Simulation summary

Q: What does r2SCAN+rVV10 give for K2TeSe3 (Pnma)?
A: The formation energy is -0.8 eV per atom.

Q: What does DFT-PBEsol give for orthorhombic SrMgF4 (Cmc21, #36)?
A: The formation energy is -3.7 eV per atom.